DFT results

1. reduced-density amorphous InGaZnO$_{4}$ (ρ = 5.53 g cm⁻³), O atom (neighbours Zn at 1.87 Å (which has 3 O), Ga at 1.88 Å (4 O), In at 2.01 Å (5 O); 4.05 Å from the defect) at an O vacancy holding one H (charge 0; as H on metal; the missing O was bonded to 2 In, 1 Ga and 1 Zn; nearest metals Ga at 1.8 Å, In at 2.0 Å, In at 2.5 Å, Zn at 2.6 Å and In at 3.2 Å): DFT-r2SCAN (remark: a learned potential made the glass; this form is never the stable one in HSE06) local s spin magnetization inside the PAW sphere 0.005 electrons, p-electron spin moment of the atom within its PAW sphere 0.065 electrons